First-principles data

With r2SCAN+SOC, we obtain for n-type carriers in BiCuW₂O₈ (space group P-1, #2) (remark: The undoped crystal's own electrons and holes change the coefficient by 10 μV/K or more up to 10¹⁹ per cm³ at 900 K, and the second set's often at heavier doping and lower temperature too. Those values hang on the gap, and on giving electrons and holes the same relaxation time. r2SCAN usually makes a gap too narrow. HSE06 gives these bands a gap of 1.81 eV) a Seebeck coefficient α for a doping density of 1e+18/cm³ at 300 K of -604 uV/K, a Seebeck coefficient α for a doping density of 1e+19/cm³ at 300 K of -407 uV/K, a Seebeck coefficient α for a doping density of 1e+20/cm³ at 300 K of -218 uV/K and a Seebeck coefficient α for a doping density of 1e+21/cm³ at 300 K of -66 uV/K.

With HSE06+SOC, we obtain for n-type carriers in lithium hydrogen sulfate (space group P2₁/c, #14) a Seebeck coefficient α for a doping density of 1e+18/cm³ at 300 K of -427 uV/K, a Seebeck coefficient α for a doping density of 1e+19/cm³ at 300 K of -234 uV/K and a Seebeck coefficient α for a doping density of 1e+20/cm³ at 300 K of -80 uV/K.

With r2SCAN+SOC, we obtain for n-type carriers in AgCuIn₂Te₂Se₂ (space group C2, #5) (remark: The undoped crystal's own electrons and holes change the coefficient by 10 μV/K or more up to 10¹⁸ per cm³ at 600 K and up to 10¹⁹ at 900 K, and the second set's often at heavier doping and lower temperature too. Those values hang on the gap, and on giving electrons and holes the same relaxation time. r2SCAN usually makes a gap too narrow. HSE06 gives these bands a gap of 0.65 eV) a Seebeck coefficient α for a doping density of 1e+18/cm³ at 300 K of -122 uV/K and a Seebeck coefficient α for a doping density of 1e+19/cm³ at 300 K of -48 uV/K.

With HSE06+SOC, we obtain for valence-band holes in Ba₄Nb₂O₉ (space group P-3m1, #164) a Seebeck coefficient α for a doping density of 1e+18/cm³ at 300 K of 700 uV/K, a Seebeck coefficient α for a doping density of 1e+19/cm³ at 300 K of 502 uV/K, a Seebeck coefficient α for a doping density of 1e+20/cm³ at 300 K of 311 uV/K and a Seebeck coefficient α for a doping density of 1e+21/cm³ at 300 K of 157 uV/K.

With HSE06+SOC, we obtain for n-type carriers in CsNa₂Cl₃·2H₂O (space group C2/c, #15) a Seebeck coefficient α for a doping density of 1e+18/cm³ at 300 K of -382 uV/K, a Seebeck coefficient α for a doping density of 1e+19/cm³ at 300 K of -193 uV/K and a Seebeck coefficient α for a doping density of 1e+20/cm³ at 300 K of -59 uV/K.

With r2SCAN+SOC, we obtain for valence-band holes in BaCaTe₂ (space group R-3m, #166) a Seebeck coefficient α for a doping density of 1e+18/cm³ at 300 K of 427 uV/K, a Seebeck coefficient α for a doping density of 1e+19/cm³ at 300 K of 244 uV/K, a Seebeck coefficient α for a doping density of 1e+20/cm³ at 300 K of 104 uV/K and a Seebeck coefficient α for a doping density of 1e+21/cm³ at 300 K of 30 uV/K.

With HSE06+SOC, we obtain for valence-band holes in magnesium hexafluorostannate (space group R-3, #148) (remark: The holes are so heavy that they may hop rather than move in bands, which the calculation assumes) a Seebeck coefficient α for a doping density of 1e+18/cm³ at 300 K of 859 uV/K, a Seebeck coefficient α for a doping density of 1e+19/cm³ at 300 K of 661 uV/K, a Seebeck coefficient α for a doping density of 1e+20/cm³ at 300 K of 463 uV/K and a Seebeck coefficient α for a doping density of 1e+21/cm³ at 300 K of 267 uV/K.

With r2SCAN+SOC, we obtain for n-type carriers in Ca₃InAs₂N (space group Immm, #71) (remark: The undoped crystal's own electrons and holes change the coefficient by 10 μV/K or more up to 10¹⁸ per cm³ at 300 K, up to 10¹⁹ at 600 K and up to 10²⁰ at 900 K, and the second set's often at heavier doping and lower temperature too. Those values hang on the gap, and on giving electrons and holes the same relaxation time. r2SCAN usually makes a gap too narrow. HSE06 gives these bands a gap of 0.02 eV) a Seebeck coefficient α for a doping density of 1e+18/cm³ at 300 K of -91 uV/K, a Seebeck coefficient α for a doping density of 1e+19/cm³ at 300 K of -95 uV/K and a Seebeck coefficient α for a doping density of 1e+20/cm³ at 300 K of -62 uV/K.

With HSE06+SOC, we obtain for holes in Al3O3N (space group R-3m) a Seebeck coefficient α for a doping density of 1e+18/cm³ at 300 K of 698 uV/K, a Seebeck coefficient α for a doping density of 1e+19/cm³ at 300 K of 501 uV/K, a Seebeck coefficient α for a doping density of 1e+20/cm³ at 300 K of 307 uV/K and a Seebeck coefficient α for a doping density of 1e+21/cm³ at 300 K of 138 uV/K.

Calculations on holes in Pd5GaP (space group P4/mmm) with r2SCAN+SOC (remark: The undoped crystal's own electrons and holes change the coefficient by 10 μV/K or more up to 10²⁰ per cm³ at 300 K, up to 10²¹ at 600 K and up to 10²¹ at 900 K, and the second set's often at heavier doping and lower temperature too. Those values, of which some even have their sign reversed, hang on the overlap, and on giving electrons and holes the same relaxation time. r2SCAN can close a real gap) yield a Seebeck coefficient α for a doping density of 1e+18/cm³ at 300 K of -2 uV/K, a Seebeck coefficient α for a doping density of 1e+19/cm³ at 300 K of -2 uV/K, a Seebeck coefficient α for a doping density of 1e+20/cm³ at 300 K of -2 uV/K and a Seebeck coefficient α for a doping density of 1e+21/cm³ at 300 K of 0 uV/K.

Calculations on n-type carriers in K₂Sn(NH₂)₆ (space group R-3, #148) with r2SCAN+SOC yield a Seebeck coefficient α for a doping density of 1e+18/cm³ at 300 K of -392 uV/K, a Seebeck coefficient α for a doping density of 1e+19/cm³ at 300 K of -202 uV/K and a Seebeck coefficient α for a doping density of 1e+20/cm³ at 300 K of -63 uV/K.

With HSE06+SOC, we obtain for n-type carriers in thallium tetrafluoroaluminate (space group I4/mcm, #140) a Seebeck coefficient α for a doping density of 1e+18/cm³ at 300 K of -543 uV/K, a Seebeck coefficient α for a doping density of 1e+19/cm³ at 300 K of -347 uV/K, a Seebeck coefficient α for a doping density of 1e+20/cm³ at 300 K of -164 uV/K and a Seebeck coefficient α for a doping density of 1e+21/cm³ at 300 K of -51 uV/K.

With r2SCAN+SOC, we obtain for holes in BiInO3 (space group R3c) a Seebeck coefficient α for a doping density of 1e+18/cm³ at 300 K of 779 uV/K, a Seebeck coefficient α for a doping density of 1e+19/cm³ at 300 K of 580 uV/K, a Seebeck coefficient α for a doping density of 1e+20/cm³ at 300 K of 382 uV/K and a Seebeck coefficient α for a doping density of 1e+21/cm³ at 300 K of 187 uV/K.

With HSE06+SOC, we obtain for holes in CaCuSF (space group P4/nmm) a Seebeck coefficient α for a doping density of 1e+18/cm³ at 300 K of 669 uV/K, a Seebeck coefficient α for a doping density of 1e+19/cm³ at 300 K of 471 uV/K, a Seebeck coefficient α for a doping density of 1e+20/cm³ at 300 K of 273 uV/K and a Seebeck coefficient α for a doping density of 1e+21/cm³ at 300 K of 84 uV/K.

With r2SCAN+SOC, we obtain for n-type carriers in Tl₂AlF₅ (space group Cmcm, #63) a Seebeck coefficient α for a doping density of 1e+18/cm³ at 300 K of -475 uV/K, a Seebeck coefficient α for a doping density of 1e+19/cm³ at 300 K of -282 uV/K, a Seebeck coefficient α for a doping density of 1e+20/cm³ at 300 K of -124 uV/K and a Seebeck coefficient α for a doping density of 1e+21/cm³ at 300 K of -37 uV/K.

With r2SCAN+SOC, we obtain for electrons in ZnO (space group P63mc) a Seebeck coefficient α for a doping density of 1e+18/cm³ at 300 K of -282 uV/K, a Seebeck coefficient α for a doping density of 1e+19/cm³ at 300 K of -114 uV/K and a Seebeck coefficient α for a doping density of 1e+20/cm³ at 300 K of -30 uV/K.